First-principles data

PBE0 predicts that ordered PbSe0.5S0.5 (#123) (remark: doubtful: it includes the strain energy of another functional's geometry) has a mixing enthalpy with respect to Fm-3m PbS and Fm-3m PbSe of 12.54 meV atom⁻¹.